## bare W(110), reaction [C6H6N]* + WF6 → F* + [C6H6N]WF5* at a full inhibitor layer of aniline (bound by aniline → C6H6N* + ½ H2; 2.7 per nm²), 1.48 nm² cell, gas at 10 Pa
transition-state theory on rev-vdW-DF2//r2SCAN+rVV10 results
remark: not checked against measurements; from a constrained structure, not a true saddle; the adsorbed precursor is ionized, so this holds only at about one per cell; with estimated vibrations
Arrhenius activation energy for reaction from the adsorbed state (400 °C): 1.28 eV
decadic logarithm of the rate coefficient in s⁻¹ for reaction out of the adsorbed state at 400 °C: 2.6
lg(r_f / s⁻¹) per site, reverse reaction excluded, T = 400 °C: -2.5

## amorphous SiO2 surface bearing 4.1 OH groups per nm², reaction O-H* + Hf(NMe2)4 → O-Hf(NMe2)3* + HNMe2 (Hf(NMe2)4 = tetrakis(dimethylamido)hafnium) at a full inhibitor layer of (dimethylamino)dimethyl(octyl)silane (bound by SiMe2(nOct)(NMe2) + H* → SiC10H23* + C2H7N; 2.8 per nm²), less one molecule per cell,, lateral cell area: 1.45 nm²
rev-vdW-DF2//r2SCAN+rVV10 results
remark: not checked against measurements; one patch of a glass that a learned potential made; the reference layer relaxed to a lower form; the slab has a lower form
E_TS − E(separated reactants): 0.02 eV
E_a from the adsorbed state: 0.77 eV
ΔE_r for forming the adsorbed products from the non-interacting reactants: -1.00 eV
reaction energy to the fully separated products, referenced to the separated reactants: -0.66 eV

## Ru(0001) (clean surface), reaction HfCl4 → HfCl3* + Cl* at a full inhibitor layer of acetone (bound by acetone → C3H5O* + ½ H2; 4.4 per nm²), less one molecule per cell,, lateral cell area: 1.57 nm²
r2SCAN+rVV10 results
remark: not checked against measurements; the inhibitors move aside, over an unknown barrier
ΔE_r for forming the adsorbed products from the non-interacting reactants: -1.92 eV

## amorphous HfO2 surface bearing 6.7 OH groups per nm², Hf(NO3)4 adsorbed on a full inhibitor layer of acetylacetone (enol) (bound by Hacac + OH* → C5H7O2* + H2O; 3.3 per nm²), lateral cell area: 1.19 nm²
r2SCAN+rVV10 results
remark: one patch of a glass that a learned potential made
minimum interatomic distance between O of the adsorbed molecule and H of the substrate surface: 2.16 angstrom
precursor Hf height above the top non-hydrogen atom of the undisturbed layer: 2.0 angstrom
net QTAIM (Bader) charge of the adsorbed species: -0.07 e